r²SCAN ΔSCF on r²SCAN+rVV10 geometries run on pristine RuAl(110), C atom (bonded to 2 F and C, and to Ru of the surface; one of 2 alike) of intact adsorbed hexafluorobutadiene, coverage = 1.00/nm2 (remark: its lab check passed, but had no case like this; at best metastable, as a reacted form is lower) finished: C 1s BE (vs. EF, one-point calibration to experiment) = 287.68 eV
PBEsol ΔSCF on r²SCAN+rVV10 geometries run on bare (001) surface of monoclinic HfO2, C atom (bonded to 2 C and O) of intact adsorbed acetylacetone (enol), coverage = 0.95/nm2 (remark: its lab check passed, but had no case like this; the surface is metastable, as it has a lower form; at best metastable, as a reacted form is lower; a bond of the surface opens) finished: C 1s core-level binding energy (CLBE, from the surface's pre-adsorption vacuum level, aligned to one measured peak) = 291.86 eV
PBEsol ΔSCF on r²SCAN+rVV10 geometries run on α-cristobalite SiO2(101) slab with single (Q3) silanols at a coverage of 4.9 nm⁻², C atom (in C4H12N2Si; bonded to 3 H and N; one of 4 alike) of the adsorbed product of the step O-SiH(NMe2)2* + H → O-Si(NMe2)2* + H2 (earlier: SiH(NMe2)3 binds at O-H and loses NMe2 as HNMe2), coverage = 0.61/nm2 (remark: its lab check passed, but had no case like this; the product may have lower forms) finished: C 1s core-level binding energy (CLBE, from the surface's pre-adsorption vacuum level, aligned to one measured peak) = 291.05 eV
PBEsol ΔSCF on r²SCAN+rVV10 geometries run on pristine NiAl(110), C atom (bonded to O and S, and to 2 Ni of the surface) of intact adsorbed COS, coverage = 1.08/nm2 (remark: its lab check passed, but had no case like this; at best metastable, as a reacted form is lower) finished: C 1s BE (vs. EF, one-point calibration to experiment) = 285.65 eV
HSE06 ΔSCF on r²SCAN+rVV10 geometries run on surface-hydroxylated (0001) α-Al2O3 (areal density of bridging OH = 15.3 nm⁻²), C atom (in C6H15O3Si; bonded to 2 H, O and C; one of 3 alike) of the adsorbed product of the step O-H* + Si(OEt)4 → O-Si(OEt)3* + EtOH, coverage = 0.73/nm2 (remark: its lab check passed, but had no case like this; the product may have lower forms) finished: C 1s core-level binding energy (CLBE, from the surface's pre-adsorption vacuum level, aligned to one measured peak) = 291.37 eV
HSE06 ΔSCF on r²SCAN+rVV10 geometries run on H/Si(110) (1 ML, one H on each top Si), C atom (in C5H9O2; bonded to 3 H and C; one of 2 alike) of reacted acetylacetone (enol) (turned into C5H9O2 (with H from the slab, on Si)), coverage = 0.80/nm2 (remark: other products may be lower) finished: C 1s core-level binding energy (CLBE, from the surface's pre-adsorption vacuum level, aligned to one measured peak) = 289.50 eV
r²SCAN ΔSCF on r²SCAN+rVV10 geometries run on Ir(111)-(2×2) with 0.25 ML of O in fcc sites, C atom (in C4F5; bonded to 2 F and C, and to Ir of the surface) of reacted hexafluorobutadiene (split into F (on Ir) and C4F5 (on Ir and O)), coverage = 0.98/nm2 (remark: its lab check passed, but had no case like this; other products may be lower) finished: C 1s BE (vs. EF, one-point calibration to experiment) = 287.30 eV
r²SCAN ΔSCF on r²SCAN+rVV10 geometries run on clean (0001) surface of ruthenium, C atom (bonded to 3 H and C) of intact adsorbed EtOH, coverage = 0.99/nm2 finished: C 1s BE (vs. EF, one-point calibration to experiment) = 284.67 eV